Relaxed structures from a DFT study of Ga on P's site at the P core of the 90° Shockley partial in InP (F-43m)

They can include metastable forms and reference structures, such as a clean host or a free molecule. Learned potentials proposed many of the starting structures, and made any amorphous part.

The defect in the dipole's cell (GaIn288P287), relaxed in r2SCAN:
576
Lattice="20.4103 -20.5032 0.021 22.9027 20.5032 -0.0398 0 0 16.707" pbc="T T T"
P 11.427 -10.672 0.021
P 21.138 -7.264 0.001
P 28.3 -7.265 0.002
In 8.944 -6.379 0.01
In 23.547 -6.4 0.001
In 30.699 -6.429 0.023
P 30.779 -3.864 0.009
P 37.69 -3.923 -0.002
P 8.849 -3.821 0.012
P 23.693 -3.84 -0.002
In 18.932 -2.987 -0.003
In 26.103 -2.969 -0.003
In 1.108 0.421 -0.001
In 8.178 0.403 0.04
P 36.879 2.937 -0.01
P 22.074 2.992 -0.006
P 15.008 3.109 -0.013
In 17.384 3.911 -0.002
In 24.494 3.868 -0.005
P 24.598 6.42 0.011
P 31.888 6.356 0.04
P 17.443 6.45 0.009
In 34.308 7.248 -0.008
In 19.839 7.289 -0.003
In 27.019 7.267 -0.003
P 12.626 9.795 -0.004
P 19.836 9.838 0.008
In 15.017 10.633 0.049
In 22.242 10.686 -0.024
In 29.464 10.675 -0.006
P 22.179 13.247 -0.03
P 29.436 13.24 -0.025
In 17.389 14.032 -0.005
P 3.536 -0.448 0.067
In 31.867 3.779 0.114
P 15 13.182 0.091
In 14.549 0.599 0.198
In 33.182 -3.084 0.285
P 33.93 -0.613 0.897
In 12.056 0.597 1.452
P 36.002 -0.624 1.739
P 12.754 -3.724 1.926
In 12.671 -6.306 2.026
P 30.049 -0.501 2.007
In 25.391 0.45 1.997
In 40.855 0.454 2.035
P 11.426 3.038 2.015
In 6.747 3.893 2.032
In 13.785 3.95 2.045
In 9.056 7.286 2.03
P 20.835 16.644 2.049
In 23.225 17.506 2.042
P 22.85 20.057 2.05
P 17.627 -17.502 2.086
In 20.038 -16.648 2.093
P 19.913 -14.094 2.091
P 27.078 -14.064 2.069
In 15.033 -13.27 2.095
In 22.318 -13.242 2.092
P 15.048 -10.69 2.088
P 22.285 -10.686 2.088
P 29.434 -10.678 2.08
In 31.84 -9.893 2.094
In 10.213 -9.77 2.108
In 17.471 -9.827 2.092
In 24.682 -9.822 2.09
P 31.837 -7.356 2.094
P 17.522 -7.259 2.096
P 24.719 -7.268 2.087
P 10.232 -7.182 2.095
In 19.947 -6.406 2.091
In 27.12 -6.427 2.088
P 27.228 -3.871 2.081
P 5.22 -3.823 2.101
P 20.101 -3.845 2.096
In 36.51 -3.137 2.1
In 22.526 -2.965 2.081
In 29.622 -3.04 2.095
In 7.641 -2.927 2.137
In 15.278 -2.931 2.055
P 15.916 -0.445 2.108
P 22.948 -0.426 2.061
In 4.782 0.425 2.132
In 18.286 0.433 2.101
P 4.387 2.971 2.07
P 18.512 2.987 2.085
P 25.706 2.996 2.076
In 35.545 3.72 2.077
In 28.162 3.828 2.075
In 20.907 3.865 2.088
P 35.512 6.316 2.065
P 21.006 6.419 2.092
P 28.241 6.393 2.082
P 13.841 6.481 2.085
In 30.674 7.238 2.129
In 16.249 7.272 2.097
In 23.412 7.285 2.103
P 16.241 9.816 2.119
P 23.434 9.842 2.077
P 30.705 9.819 2.084
In 18.638 10.666 2.099
In 25.847 10.691 2.063
P 18.583 13.219 2.091
P 25.807 13.256 2.061
In 20.974 14.084 2.061
In 28.222 14.117 2.068
In 34.218 -6.533 2.222
P 33.037 2.881 2.25
P 7.239 -0.385 2.258
P 34.16 -3.995 2.408
In 32.351 0.415 2.651
P 12.331 -0.428 3.839
P 39.56 -0.421 4.047
In 28.829 0.429 4.04
In 37.08 0.434 3.988
P 13.867 -7.187 4.145
In 11.638 -2.892 4.081
P 26.445 -0.444 4.134
P 14.928 2.978 4.115
P 36.849 2.976 4.148
P 7.873 3.101 4.142
In 39.29 3.838 4.128
In 10.255 3.954 4.099
P 10.254 6.49 4.119
P 27.078 9.852 4.149
P 24.439 16.649 4.136
In 19.632 17.547 4.114
P 21.231 -17.52 4.18
In 23.629 -16.662 4.184
P 16.278 -14.105 4.178
P 23.505 -14.109 4.18
In 25.897 -13.251 4.174
In 18.698 -13.249 4.178
P 11.437 -10.683 4.178
P 18.68 -10.688 4.176
P 25.848 -10.701 4.177
In 28.242 -9.872 4.173
In 13.845 -9.773 4.163
In 21.092 -9.833 4.176
P 21.141 -7.274 4.174
P 28.247 -7.332 4.178
In 30.658 -6.59 4.19
In 16.315 -6.37 4.178
In 23.545 -6.404 4.173
In 9.028 -6.249 4.186
P 30.639 -4.068 4.168
P 37.701 -3.897 4.198
P 16.435 -3.804 4.184
P 23.686 -3.848 4.168
P 9.068 -3.639 4.192
In 3.94 -2.996 4.182
In 18.903 -2.967 4.177
In 26.092 -2.988 4.163
P 3.561 -0.447 4.191
P 19.366 -0.436 4.227
In 1.149 0.432 4.155
In 14.718 0.41 4.169
In 21.799 0.447 4.179
P 29.359 2.945 4.183
P 22.084 2.995 4.176
In 17.318 3.845 4.16
In 24.505 3.871 4.169
P 31.882 6.349 4.239
P 17.412 6.399 4.184
P 24.609 6.432 4.195
In 34.311 7.233 4.159
In 12.651 7.3 4.166
In 19.813 7.261 4.184
In 27.032 7.283 4.169
P 12.63 9.836 4.174
P 19.828 9.815 4.182
In 15.041 10.621 4.209
In 22.233 10.679 4.175
In 29.5 10.726 4.165
P 22.171 13.242 4.15
P 29.509 13.311 4.151
In 17.39 14.049 4.183
In 24.577 14.089 4.153
In 31.851 3.772 4.33
P 15.02 13.16 4.261
In 8.354 0.585 4.383
In 32.925 -3.122 4.489
P 32.251 -0.634 5.129
In 10.862 0.616 5.61
P 30.173 -0.631 5.951
P 36.121 -0.499 6.133
In 40.822 0.433 6.143
In 29.582 -3.124 6.241
In 25.358 0.458 6.249
P 11.424 3.056 6.166
In 13.803 3.886 6.189
In 28.129 3.856 6.243
P 13.837 6.431 6.239
In 9.063 7.283 6.221
P 30.74 9.836 6.238
In 25.84 10.675 6.248
P 25.804 13.242 6.238
In 20.955 14.143 6.209
In 28.217 14.097 6.237
P 20.824 16.696 6.202
In 23.226 17.525 6.223
P 22.856 20.078 6.193
P 17.602 -17.516 6.26
In 20.021 -16.663 6.266
P 19.902 -14.105 6.269
P 27.082 -14.063 6.276
In 22.31 -13.253 6.269
In 15.072 -13.224 6.266
P 15.057 -10.657 6.252
P 22.276 -10.694 6.268
P 29.444 -10.677 6.263
In 31.847 -9.872 6.289
In 10.241 -9.772 6.263
In 17.482 -9.817 6.262
In 24.672 -9.831 6.262
P 17.532 -7.256 6.254
P 24.706 -7.278 6.264
P 31.843 -7.333 6.301
P 10.24 -7.182 6.27
In 27.108 -6.451 6.267
In 19.955 -6.407 6.261
In 12.675 -6.312 6.256
P 20.106 -3.851 6.255
P 27.19 -3.899 6.263
P 5.208 -3.846 6.26
P 12.744 -3.725 6.261
In 22.53 -2.976 6.259
In 36.508 -3.047 6.273
In 7.618 -2.936 6.259
In 15.246 -2.938 6.295
P 7.04 -0.436 6.345
P 22.947 -0.439 6.267
In 4.656 0.429 6.311
In 18.141 0.441 6.296
P 4.388 2.983 6.26
P 18.477 2.983 6.259
P 25.691 2.996 6.258
In 35.636 3.846 6.277
In 6.756 3.893 6.256
In 20.893 3.857 6.263
P 21.002 6.413 6.273
P 28.234 6.411 6.261
P 35.558 6.406 6.251
In 16.238 7.258 6.275
In 23.409 7.297 6.299
In 30.662 7.264 6.302
P 16.225 9.803 6.293
P 23.416 9.857 6.275
In 18.624 10.652 6.268
P 18.588 13.208 6.257
In 34.236 -6.527 6.368
P 15.667 -0.394 6.385
P 33.218 2.941 6.431
P 34.19 -3.983 6.484
In 33.843 0.466 6.821
P 10.709 -0.411 8.039
In 29.126 0.439 8.194
In 37.359 0.407 8.166
In 25.891 -13.2 8.348
In 13.848 -9.807 8.348
In 28.273 -9.818 8.348
P 13.897 -7.235 8.324
In 16.336 -6.405 8.348
P 37.692 -3.926 8.349
P 16.482 -3.847 8.346
P 23.694 -3.841 8.349
In 18.931 -2.994 8.35
In 26.102 -2.963 8.344
In 11.295 -2.923 8.263
P 19.349 -0.458 8.345
P 26.641 -0.438 8.262
P 39.744 -0.447 8.276
In 21.762 0.445 8.334
P 36.877 2.939 8.344
P 7.938 2.993 8.327
P 29.388 2.977 8.313
P 14.948 3.137 8.335
In 10.287 3.916 8.261
In 17.368 3.901 8.35
In 24.492 3.875 8.344
In 39.292 3.852 8.322
P 10.254 6.454 8.305
In 12.655 7.26 8.326
In 27.009 7.272 8.349
In 34.305 7.251 8.343
P 12.639 9.798 8.34
P 19.833 9.849 8.345
P 27.145 9.826 8.283
In 29.529 10.689 8.327
P 29.461 13.257 8.33
P 22.157 13.35 8.291
In 17.398 14.027 8.348
In 24.595 14.105 8.337
P 24.464 16.67 8.308
In 19.638 17.5 8.317
P 21.222 -17.519 8.356
In 23.618 -16.659 8.363
P 16.28 -14.092 8.359
P 23.511 -14.1 8.357
In 18.7 -13.24 8.359
P 11.425 -10.669 8.369
P 18.676 -10.678 8.356
P 25.87 -10.653 8.351
In 21.09 -9.826 8.356
P 21.138 -7.265 8.355
P 28.302 -7.265 8.356
In 8.964 -6.362 8.361
In 23.547 -6.401 8.354
In 30.702 -6.429 8.378
P 30.781 -3.864 8.363
P 8.872 -3.798 8.364
In 3.97 -2.976 8.357
P 3.547 -0.435 8.42
In 1.116 0.429 8.354
In 8.254 0.432 8.398
P 22.068 2.987 8.35
P 17.441 6.443 8.363
P 24.591 6.417 8.388
P 31.883 6.361 8.389
In 19.85 7.297 8.376
In 15.034 10.631 8.384
In 22.227 10.808 8.385
P 15.006 13.18 8.44
In 14.643 0.631 8.498
In 31.863 3.783 8.465
In 33.185 -3.085 8.64
P 33.931 -0.614 9.254
In 11.935 0.627 9.989
P 36.004 -0.627 10.093
P 12.743 -3.742 10.292
In 25.387 0.442 10.345
In 25.879 10.655 10.344
P 17.625 -17.505 10.439
In 20.036 -16.648 10.446
P 19.913 -14.094 10.445
P 27.08 -14.058 10.422
In 15.029 -13.27 10.449
In 22.318 -13.242 10.444
P 15.04 -10.69 10.444
P 22.285 -10.686 10.441
P 29.443 -10.677 10.433
In 31.852 -9.895 10.444
In 17.465 -9.829 10.447
In 24.683 -9.822 10.443
P 31.843 -7.358 10.447
P 24.72 -7.268 10.44
In 19.946 -6.41 10.445
In 27.12 -6.424 10.44
In 12.669 -6.326 10.384
P 27.227 -3.867 10.43
P 20.099 -3.849 10.449
In 15.256 -2.969 10.411
In 22.525 -2.971 10.434
In 29.622 -3.038 10.448
P 30.048 -0.498 10.361
P 22.94 -0.433 10.412
In 18.236 0.428 10.441
In 40.851 0.449 10.388
P 4.396 2.976 10.425
P 18.475 2.97 10.438
P 25.706 2.982 10.42
P 11.412 3.084 10.379
In 35.542 3.721 10.431
In 20.879 3.844 10.441
In 28.157 3.831 10.428
In 6.753 3.902 10.393
In 13.785 3.966 10.438
P 35.507 6.318 10.419
P 28.239 6.394 10.433
P 13.834 6.488 10.44
In 9.059 7.288 10.387
Ga 23.465 9.835 10.419
P 30.719 9.822 10.442
In 18.626 10.657 10.436
P 18.587 13.215 10.444
P 25.847 13.255 10.405
In 20.976 14.095 10.426
In 28.236 14.138 10.42
P 20.833 16.655 10.408
In 23.227 17.507 10.396
P 22.846 20.058 10.394
In 10.22 -9.772 10.465
P 17.519 -7.261 10.451
P 10.231 -7.183 10.452
P 5.24 -3.8 10.454
In 36.515 -3.141 10.453
In 7.656 -2.908 10.49
P 15.825 -0.456 10.475
In 4.802 0.43 10.481
P 21.006 6.379 10.455
In 30.67 7.241 10.48
In 16.247 7.269 10.451
P 16.227 9.812 10.467
In 34.227 -6.538 10.575
P 7.274 -0.365 10.597
P 33.032 2.885 10.602
In 23.428 7.273 10.552
P 34.165 -3.999 10.762
In 32.35 0.418 11.004
P 12.35 -0.455 12.276
In 37.084 0.43 12.342
P 39.563 -0.431 12.406
In 28.827 0.431 12.393
P 21.229 -17.52 12.532
In 23.627 -16.662 12.537
P 16.277 -14.106 12.531
P 23.505 -14.108 12.533
In 25.897 -13.25 12.529
In 18.696 -13.249 12.531
P 11.428 -10.682 12.546
P 18.678 -10.689 12.529
P 25.851 -10.699 12.529
In 28.245 -9.871 12.525
In 13.838 -9.777 12.525
In 21.091 -9.834 12.529
P 21.141 -7.275 12.528
P 28.247 -7.33 12.529
P 13.864 -7.19 12.506
In 30.66 -6.592 12.541
In 16.312 -6.373 12.533
In 23.545 -6.405 12.526
In 9.025 -6.252 12.546
P 30.639 -4.069 12.52
P 23.686 -3.85 12.521
P 16.428 -3.804 12.54
In 3.933 -3.001 12.529
In 18.898 -2.975 12.53
In 26.092 -2.989 12.516
In 11.624 -2.929 12.451
P 3.549 -0.451 12.52
P 26.443 -0.446 12.485
In 1.141 0.431 12.498
In 21.77 0.432 12.523
P 29.354 2.947 12.537
P 14.919 2.984 12.494
P 22.077 2.974 12.521
P 36.849 2.973 12.5
P 7.87 3.106 12.504
In 17.314 3.84 12.529
In 24.515 3.806 12.537
In 39.289 3.837 12.481
In 10.249 3.958 12.505
P 17.394 6.389 12.542
P 10.252 6.492 12.479
In 19.798 7.243 12.522
In 34.307 7.234 12.514
In 12.649 7.3 12.532
In 27.035 7.289 12.524
P 12.631 9.835 12.531
P 27.109 9.854 12.491
In 22.115 10.629 12.486
In 29.513 10.72 12.532
P 22.159 13.22 12.512
P 29.513 13.309 12.503
In 17.397 14.041 12.537
In 24.572 14.058 12.476
P 24.437 16.629 12.483
In 19.637 17.533 12.482
P 37.703 -3.903 12.555
P 9.059 -3.64 12.554
P 19.324 -0.439 12.568
In 14.725 0.428 12.591
P 24.651 6.338 12.583
P 31.878 6.352 12.593
P 19.723 9.793 12.564
In 15.043 10.618 12.566
P 15.025 13.157 12.618
In 8.355 0.591 12.745
In 31.847 3.775 12.684
In 32.926 -3.124 12.841
P 32.25 -0.635 13.481
In 10.832 0.593 14.027
P 30.172 -0.632 14.303
P 36.122 -0.5 14.487
In 40.824 0.431 14.495
P 11.432 3.037 14.543
P 22.856 20.068 14.54
P 17.602 -17.518 14.611
In 20.019 -16.663 14.618
P 19.902 -14.106 14.622
P 27.078 -14.066 14.631
In 22.309 -13.253 14.622
In 15.072 -13.226 14.62
P 15.058 -10.659 14.609
P 22.277 -10.695 14.62
P 29.442 -10.677 14.617
In 31.846 -9.873 14.646
In 10.227 -9.774 14.636
In 17.482 -9.817 14.615
In 24.673 -9.831 14.614
P 17.531 -7.256 14.608
P 24.706 -7.278 14.618
P 10.234 -7.185 14.63
In 27.107 -6.451 14.619
In 19.955 -6.407 14.614
In 12.671 -6.313 14.618
P 5.197 -3.855 14.61
P 20.104 -3.851 14.607
P 27.189 -3.899 14.617
P 12.742 -3.725 14.629
In 29.581 -3.125 14.593
In 22.528 -2.98 14.612
In 36.506 -3.049 14.625
In 7.603 -2.931 14.62
P 22.939 -0.444 14.609
In 4.62 0.418 14.649
In 25.357 0.436 14.61
P 4.377 2.978 14.612
P 18.488 2.978 14.614
P 25.701 2.967 14.636
In 20.898 3.849 14.606
In 35.637 3.844 14.63
In 6.746 3.888 14.62
In 13.816 3.874 14.598
In 28.129 3.854 14.602
P 13.827 6.423 14.601
P 21.001 6.404 14.614
P 28.239 6.411 14.619
P 35.558 6.404 14.605
In 9.058 7.282 14.583
In 16.226 7.252 14.633
In 23.413 7.27 14.612
P 23.41 9.828 14.584
P 30.72 9.834 14.626
In 25.831 10.666 14.558
P 18.587 13.205 14.622
P 25.796 13.231 14.578
In 20.973 14.098 14.586
In 28.208 14.09 14.581
P 20.829 16.661 14.574
In 23.224 17.512 14.566
P 31.842 -7.334 14.654
In 34.235 -6.528 14.721
In 15.247 -2.922 14.655
P 6.992 -0.438 14.67
In 18.129 0.437 14.666
In 30.666 7.262 14.663
P 16.198 9.797 14.67
In 18.586 10.653 14.65
P 34.189 -3.984 14.837
P 15.671 -0.386 14.785
P 33.218 2.941 14.783
In 33.843 0.467 15.172
P 10.567 -0.445 16.388
In 29.127 0.435 16.547
In 37.362 0.405 16.52
In 11.264 -2.916 16.616
P 26.642 -0.447 16.626
P 39.749 -0.448 16.631
In 10.284 3.897 16.639
P 21.215 -17.526 16.708
In 23.609 -16.662 16.715
P 16.282 -14.092 16.712
P 23.508 -14.102 16.711
In 18.702 -13.24 16.712
In 25.889 -13.203 16.704
P 18.679 -10.678 16.708
P 25.867 -10.655 16.705
In 13.849 -9.806 16.705
In 21.091 -9.825 16.708
In 28.269 -9.818 16.701
P 13.899 -7.234 16.681
In 16.337 -6.4 16.702
P 16.487 -3.845 16.698
In 3.958 -2.99 16.707
P 19.371 -0.455 16.697
In 21.774 0.447 16.685
P 7.929 2.978 16.68
P 29.392 2.973 16.669
In 39.294 3.852 16.674
P 10.249 6.441 16.66
In 12.648 7.256 16.688
P 27.043 9.827 16.673
In 24.585 14.093 16.668
P 24.451 16.654 16.659
In 19.639 17.498 16.67
